Computed values

Compound; Symmetry; System; Method; Remark; Result; observed
ordered AlP0.8Sb0.2; R3m; +0.75% uniaxial strain along [0001]; GGA-PBEsol; -; calculated band gap Eg 0.00 eV; -
BaPtCdGa2; I-4m2; -; MACE-MPA-0 (machine-learned potential); -; cell volume per atom 23.4 Å³/atom; -
Pd2BiTe; P-6m2; -; rVV10; -; cell volume per atom 23.3 Å³/atom; -
SnSb2O6; C2/c; -0.8% biaxial strain in the (001) plane; r²SCAN; -; "distance from O to its farthest first-shell neighbor 2.089 Å; strain along the (001) plane normal 0.574 %"; -
V6GaFe; Pm-3; -; SCAN; -; electronic DOS in a window of about ±0.2 eV centered on the Fermi energy 0.835 states/eV per atom; -
Ba2WO5; Pnma; +1.5% biaxial strain in the (001) plane; HSE; -; cell volume per atom 15.6 Å³/atom; -
ZrSe3; P21/m; +0.8% uniaxial strain along [001]; v2-sregTM; -; calculated minimum direct band gap 0.771 eV; -
eta-AuSn4; Ccce; +3.6% uniaxial strain along [100], other dimensions held; r²SCAN; doubtful; elastic strain energy 8.793 meV per atom; -
Mg4VO5; I4/m; spins 120° spiral; HSE; -; calculated band gap Eg 2.98 eV; -
SrRhBr6; R-3m; -; BEEF-vdW; -; "electronic DOS in a window of about ±0.2 eV centered on the Fermi energy 0.920 states/eV per atom; spin polarization near the Fermi level -72.18 %; maximum spin magnetic moment on a single atom 0.469 Bohr magnetons"; -
Al2SiO5; Pnnm; at 8 GPa; r²SCAN; -; calculated band gap Eg 5.84 eV; Al2SiO5 (andalusite, Pnnm) at ambient pressure: band gap 9.2 eV (300 K, normal-incidence specular reflectance)
Ga2Al2N3Sb; Cm; -; r²SCAN; -; "calculated density 4.426 g/cc; mean distance to the closest neighbouring atom 1.988 Å; lattice parameter a 12.95 Å; lattice constant b 3.247 Å; lattice constant c 6.986 Å; interaxial angle β in the conventional cell 114.1 deg"; -
AuCoO2; P63/mmc; -2.25% uniaxial strain along [0001], other dimensions held; HSE; doubtful: two programs disagree under PBEsol; "smallest first-neighbour distance of gold 2.036 Å; distance from Au to its farthest first-shell neighbor 2.036 Å"; -
NbV2Pb6; C222; -; SOGGA; -; "electronic DOS in a window of about ±0.2 eV centered on the Fermi energy 0.806 states/eV per atom; spin polarization near the Fermi level 8.80 %; maximum spin magnetic moment on a single atom 2.176 Bohr magnetons"; -
YCr4C4; I4/m; -; SevenNet-0 (machine-learned potential); -; "modulus of rigidity (Hill average) 63.84 GPa; E_VRH 169.8 GPa; C11 245.7 GPa; C12 124.9 GPa; C13 129.7 GPa; C33 237.4 GPa"; -
ScPd5As; P4/mmm; -; GGA-PBEsol; -; E_form -0.73 eV/atom; -
ZnIn3AsSe4; P1; -; GGA-PBEsol; -; E_form -0.48 eV/atom; -
Pt4NiCu5; C2/m; -; SevenNet-l3i5 (machine-learned potential); -; "modulus of rigidity (Hill average) 54.23 GPa; E_VRH 147.3 GPa; ν (Hill average) 0.358; vL (polycrystal) 4.123 km/s; transverse elastic wave velocity in the polycrystal 1.937 km/s; θD from elastic constants 274.1 K"; -
Mg3S2Te; P63mc; -; GGA-PBEsol; -; low-frequency dielectric constant 7.7; -
V4W; I4/m; -; r²SCAN; -; cell volume per atom 13.8 Å³/atom; -
ordered SnSe0.25S1.25Te0.5; P1; -; rVV10; -; cell volume per atom 26.6 Å³/atom; -
CsRbPdSi2; P3m1; -; HSE; -; E_form -0.06 eV/atom; -
Au4Cu3; Immm; -; GGA-PBEsol; -; softest optical mode frequency at q = 0 (negative if unstable) 48.58 cm-1; -
K5PtAuO2; P4/mmm; -; r²SCAN; -; K0 26 GPa; -
Pb2SnHf3O9; P4/mmm; -; GGA-PBEsol; -; E_form -2.60 eV/atom; -
Ba4AsCl5; Immm; -; SOGGA; -; K0 28 GPa; -
NbFe2Au8; C2/m; -; PET-OMat-S (machine-learned potential); without LO-TO splitting; maximum zone-center phonon frequency (no LO-TO splitting) 182 cm-1; -
Pd3TaTeSe7; Pm; -; HSE06+D3(BJ); -; E_form -0.45 eV/atom; -
NbPb2S5Se; P3m1; -; r2SCAN-L; doubtful: it includes the strain energy of another functional's geometry; E_form -0.38 eV/atom; -
CBrN; Pmmn; -; r2SCAN+D3(BJ); -; E_form 0.38 eV/atom; formation enthalpy 33.58 kcal/mol (298 K)
Cs2CrF4; I4/mmm; -; r²SCAN; "not the ground state; doubtful"; hole eff. mass (directional harmonic avg.) 4.420 m_0; -
C12H32N2O9; C2; -; rVV10; doubtful; electron effective mass m* 6.18 m_0; -